{"compound": "orthorhombic Rb2NaAgTiSe4", "space_group": "C222, no. 21", "method": "GGA-PBEsol", "remark": "doubtful: the cell and its end members may not have kept one structure", "energy of mixing ΔE_mix (reference states: Rb2Ag2TiSe4 and Rb2Na2TiSe4, both in space group C222) [meV/atom]": -8.193}